[PBEsol on r²SCAN+rVV10 geometries] nonpolar o-phase (Pbcn) ZrO2 (110) film with 4 layers of metal ions and vacuum on both sides, indices for (a, b, c) = (5.0, 5.6, 5.2) Å, 3 H2O(ads) per 39 Å² on each side (remark: not checked against measurements; the Pbcn crystal isn't quite a minimum; it may have no barrier to the lower form; only metastable): energy relative to the bulk monoclinic (P21/c) phase and free H2O at 0 K = 40.3 meV per cation
[LDA on r²SCAN+rVV10 geometries] vacuum-separated Hf0.5Zr0.5O2 (010) slab containing 6 cation layers and constructed from the monoclinic structure (space group P21/c), alternating Hf/Zr layers, coverage of 4 H2O per 27 Å² surface cell on each side (remark: not checked against measurements): energy relative to the bulk monoclinic (P21/c) phase and free H2O at 0 K = -494.1 meV per cation
[r²SCAN on r²SCAN+rVV10 geometries] a free-standing (100) film of 8 cation layers cut from tetragonal (P42/nmc) HfO2, indexed on a 3.6 × 3.6 × 5.2 Å cell, with 5 H2O taken up on each face per 37 Å² cell (remark: not checked against measurements; it may have no barrier to the lower form; only metastable): energy relative to the bulk monoclinic (P21/c) phase and free H2O at 0 K = -86.9 meV per cation